Calculated properties

HSE06 gives a V_{Fe}^× center in Ca3FeN3 (P63/m) (28-atom cell, from the pure elements) (remark: doubtful: it includes the strain energy of another functional's geometry) a defect formation energy of 3.9 eV.
r²SCAN+rVV10 gives a nanosheet of SnAsTe3 (R3m) (3 layers) a mean distance to the nearest neighbour of 2.906 Å, a height between the outermost atoms of 27.57 Å and a mean spacing of the layers of 10.22 Å.
MS-PBEl predicts that a Hg_{i}^× center in MgHg3Se2Te2 (Cmm2) (32-atom cell, from the pure elements) (remark: doubtful) has a defect formation energy of 1.2 eV.
PBEsol gives Ca3EuP2Br2 (Pm) a largest spin moment on one atom of 6.571 μB and an energy of mixing from Eu2PBr and Ca2PBr in the R-3m structure of 10.10 meV/atom.